{"compound": "InN (space group P63mc) doped with 2.0×10²¹ cm⁻³ C (6.25% of the In sublattice)", "system": "dopants neutral and periodically arranged, cell fixed at undoped r2SCAN, Wyckoff site symmetry m, no SOC", "method": "TASK on r2SCAN geometries", "remark": "the same calculation in HSE06 missed its lab check; the host is distorted throughout the cell", "optical effective mass along c (undoped host with as many electrons in rigid bands) [m_e]": 0.498, "optical effective mass perpendicular to c (undoped host with as many electrons in rigid bands) [m_e]": 0.539}
{"compound": "4H polytype of SiC (P6₃mc) with thallium substituted for 2.78% of its carbon atoms (1.3×10²¹ dopants per cm³)", "system": "ordered array of neutral impurities on hexagonal (h) sites, 4 nearest-neighbor Si, pure host's r2SCAN lattice, local symmetry 3m, spin-orbit coupling neglected", "method": "r2SCAN meta-GGA", "remark": "not checked against measurements; another form is close in energy, and other methods may prefer it", "dopant scattering potential for holes (rms matrix element times cell volume, between states 0.79 Å⁻¹ apart and 0.27 eV from the band edge) [eV Å³]": 81}
{"compound": "a regular Si-Si bond with added 2 F near the interface of SiO2 on relaxed Si0.25Ge0.75(001)", "system": "0.7 Å into the Si0.25Ge0.75 from interface 2", "method": "TASK", "remark": "one site in one model; one charge is only metastable; the same calculation in HSE06 missed its lab check", "transition level above valence band of Si0.25Ge0.75 (+2/0) [eV]": -0.96}
{"compound": "hexagonal gallium nitride", "system": "beryllium–calcium defect pair (Be_Ga–Ca_Ga), charge -1, spin 1/2, about C1 symmetry, nucleus: Ga with 4 N at 1.92 to 1.96 Å, 1.96 Å from the atom with the most spin", "method": "HSE06 hybrid DFT", "net spin on the atom (in its Voronoi cell) [electrons]": -0.007, "net s spin on the atom (in its PAW sphere) [electrons]": -0.005, "net p spin on the atom (in its PAW sphere) [electrons]": -0.012, "net d spin on the atom (in its PAW sphere) [electrons]": 0.008}